DFT (r2SCAN) predicts that CdBiSiS4 (P4/nnc) has a net magnetic moment of 0.00 μB per atom. DFT (r2SCAN) gives Y7O6F9 (P2/c) a formation energy of -4.26 eV per atom. DFT (r2SCAN) predicts that a GaFeMn2(110) slab (Imm2) has a surface energy of 1.93 J/m². hybrid DFT (HSE06) gives NaLuF4 (sodium lutetium tetrafluoride) (P3) a theoretical band gap of 9.57 eV. DFT (r2SCAN) gives ZrHfCN (R3m) a theoretical band gap of 0.00 eV. hybrid DFT (HSE06) gives ZnTlCsSiTe4 (Fdd2) a net magnetic moment of 0.00 μB per atom. DFT (r2SCAN) gives an IrOsZr2Sb2(001) slab (P-4m2) a surface energy of 1.65 J/m². DFT (r2SCAN) predicts that Re2TlKO8 (I-4) has a density of 5.84 g/cm³, an energy above competing phases of 1 meV/atom and a cohesive energy of 5.25 eV/atom.